Calculated properties

Q: What does PBEsol on r2SCAN+rVV10 geometries give for a Pca2_1 ZrO2 (100) slab in vacuum (6 cation layers) (polar axis c, 1×2 cell, bare, doped with 1 N for O and 1 F for O per 51 Å² cell, dopants in the outermost cation layer) (remark: the same calculation in r2SCAN+rVV10 missed its lab check; the doped film is only metastable with the dopants in the middle)?
A: The segregation energy from the film's middle (negative if favorable) is -0.825 eV per N.